1. Heusler Cu2ZrIn: r²SCAN with the coupling to phonons Sommerfeld coefficient γ in r2SCAN 4.00 mJ/(mol K²)
2. cubic Zr3TaC4 (space group Pm-3m): r²SCAN with the coupling to phonons Sommerfeld coefficient γ in r2SCAN 5.45 mJ/(mol K²)
3. rhombohedral Ho4S3 (space group R-3m): r²SCAN with the coupling to phonons Sommerfeld coefficient γ in r2SCAN 7.26 mJ/(mol K²)
4. HfTiN (space group Pmn21): r²SCAN with the coupling to phonons Sommerfeld coefficient γ in r2SCAN 4.61 mJ/(mol K²)